Calculated properties

Formula	Symmetry	Method	Energy of mixing from Na3H2At and Li3H2At in the I4/mmm structure [meV/atom]
Na2LiH2At	I4/mmm	PET-MAD-S 1.6 (machine-learned potential)	-14.11